According to GGA-PBEsol, IrPdZnSn (100) (I-4m2, no. 119) (film 6.2 angstroms in thickness) has a near-Fermi-level density of states (DOS, window half-width ≈ 0.2 eV) of 0.514 states/eV per atom.
According to r²SCAN, Mg6TeSe5 (C2/m, no. 12) has a formation energy from the elements of -1.4 eV per atom.
According to PET-OMat-S (machine-learned potential), a neutral Ba vacancy (next to 1 I and 10 P) in Ba2P7I (P21/m) (40-atom cell, from the pure elements) has an energy of formation of 3.9 eV.
At the r²SCAN level, neutral S on the Mg site in Mg2CrCo3S8 (R-3m, no. 166) (28-site supercell) (remark: not the ground state; doubtful: the moment doesn't fit the electron count, so bands are partly filled on this k-mesh) shows a total magnetic moment per cell of 6.222 μB and a largest on-site spin moment of 2.798 μB.
According to HSE06, Sb substituting for Pb in PbCd3SSe3 (Pmm2) (1 in 4) has a computed width of the largest electronic gap close to EF of 1.207 eV, a computed energy gap between occupied and unoccupied states of 1.207 eV, a total magnetic moment per cell of 1 μB and a largest on-site spin moment of 0.485 μB.
At the HSE06 level, a substitutional Bi impurity at the Sb site in PbSb2O6-type manganese antimonate (25% Bi-doped) shows a cell parameter a of 5.265 Å, a unit-cell parameter c of 4.681 Å, a mean dopant-site bond length (CN = 6) of 2.080 Å and a change in cell volume per atom of 2.208 %.
At the TM level, a neutral interstitial H atom in AuHf (P4/nmm, no. 129) (relative to the pure elements, supercell of 32 atoms) (remark: doubtful: it includes the strain energy of another functional's geometry) shows an energy of formation of -0.9 eV.
According to GGA-PBEsol, HfNbC (Cm) has a formation energy from the elements of -0.6 eV per atom.
At the r2SCAN+D3(BJ) level, BaAg2Al (11-20) (R-3m, no. 166) (film 11.4 angstroms in thickness) shows a workfunction of 3.2 eV.
At the HSE06 level, Zr7NbNi (Fmm2, no. 42) shows a volume per atom of 21 Å³ per atom.
At the HSEsol level, neutral Al on the Mg site in Mg3Al2Se6 (R3, no. 146) (33-site supercell) (remark: doubtful: the moment doesn't fit the electron count, so bands are partly filled on this k-mesh) shows a computed width of the largest electronic gap close to EF of 2.298 eV, a computed energy gap between occupied and unoccupied states of 0.000 eV, a total magnetic moment per cell of 0.503 μB and a largest on-site spin moment of 0.115 μB.
At the mBEEF level, a neutral Ag vacancy (site 1 of 2) in Y4AuAg3 (P4/mmm, no. 123) (relative to the pure elements, supercell of 32 atoms) (remark: doubtful: it includes the strain energy of another functional's geometry) shows an energy of formation of 1.6 eV.
According to BEEF-vdW, CdHg4S2Se3 (100) (Imm2, no. 44) (film 4.3 angstroms in thickness) (remark: doubtful: it includes the strain energy of another functional's geometry) has a surface energy per unit area of 0.2 J m⁻².
At the GGA-PBEsol level, a substitutional Zn impurity at the Fe site (site 2 of 3) in Fe6Co3PtNi2 (P4/mmm, no. 123) (16.7% Zn-doped) shows a cell parameter a of 2.854 Å, a unit-cell parameter c of 16.95 Å, a mean dopant-site bond length (CN = 12) of 2.655 Å and a change in cell volume per atom of 1.126 %.
According to HSE06, a neutral B vacancy (site 1 of 3) in ScNbB3 (Cmcm, no. 63) (50-site supercell) has a near-Fermi-level density of states (DOS, window half-width ≈ 0.4 eV) of 0.254 states/eV per atom.
At the MACE-MPA-0 (machine-learned potential) level, WCoGe (P-62m, no. 189) shows a shear modulus (VRH average) of 76.34 GPa, a VRH Young's modulus of 206.1 GPa, a c11 of 314.0 GPa, a c12 of 189.5 GPa, a c13 of 193.9 GPa and a c33 of 283.1 GPa.
According to r²SCAN, neutral Rh on the Sn site in LuRhSn (P31m, no. 157) (relative to the pure elements, supercell of 27 atoms) has an energy of formation of 1.3 eV.
According to vdW-DF-C09, W6PdIr (Pm-3, no. 200) has a volume per atom of 16 Å³ per atom.
At the r2SCAN+D3(BJ)-ATM level, a neutral S vacancy (site 2 of 6) in NaYP2S6 (P-1) (40-atom cell, from the pure elements) (remark: doubtful: it includes the strain energy of another functional's geometry) shows an energy of formation of 1.4 eV.
At the GGA-PBEsol level, the (100) surface of H2MnOCl2 (Pnma) (4.4 Å film) shows a largest on-site spin moment of 4.203 μB.
According to GGA-PBEsol, a neutral N vacancy (site 1 of 4) in Y6ScGaN8 (P2/m, no. 10) (relative to the pure elements, supercell of 32 atoms) has an energy of formation of 2.7 eV.
According to r2SCAN+rVV10, InAlPAs (100) (Pmn21, no. 31) (film 10.2 angstroms in thickness) has an ionization potential of 5.6 eV.
According to SG4, Y3Au2Ga (110) (P4/mmm, no. 123) (film 10.0 angstroms in thickness) has a workfunction of 3.4 eV.
At the GGA-PBEsol level, Cs2TlCl5 (I4mm, no. 107) shows a hole effective mass (harmonic mean over directions) of 2.018 m_0, a shear modulus (VRH average) of 2.54 GPa, a VRH Young's modulus of 7.04 GPa, a c11 of 14.40 GPa and a c12 of 7.30 GPa.
According to GGA-PBEsol, a substitutional Zn impurity at the Cd site in a sheet of cadmium bromide (sublattice concentration 1/12) has a computed width of the largest electronic gap close to EF of 3.333 eV and a computed energy gap between occupied and unoccupied states of 3.333 eV.
At the WC level, Ba2H2BrCl3 (Pm, no. 6) (remark: doubtful: it includes the strain energy of another functional's geometry) shows an E_mix (ref. BaHBr2 and BaHCl2, both P2/m) of 7.196 meV/atom.
According to HSE06, In5GaAl2As8 (Amm2) has a formation energy from the elements of -0.4 eV per atom.
According to r²SCAN, the (10-11) surface of ilmenite-type MgGeO3 (R-3) (16.4 Å film) has a surface energy per unit area of 1.8 J m⁻².
According to LDA, a neutral Cl vacancy (6-fold site) in Rb2NaIrCl6 (I4/m, no. 87) (30-site supercell) has a total magnetic moment per cell of 1 μB and a largest on-site spin moment of 0.647 μB.
According to r²SCAN, Nb2Pd9Bi (P4/mmm, no. 123) has a cell parameter a of 3.976 Å and a unit-cell parameter c of 12.19 Å.
According to GGA-PBEsol, a substitutional Co impurity at the Pt site (5-fold site) in GdPt2Si2 (P4/nmm, no. 129) (12.5% Co-doped) has a cell parameter a of 4.118 Å, a unit-cell parameter c of 9.789 Å, a mean dopant-site bond length (CN = 5) of 2.226 Å and a change in cell volume per atom of -2.595 %.
At the N12 level, Y2ScIrGa3SnGe (Pm) shows a formation energy from the elements of -0.8 eV per atom.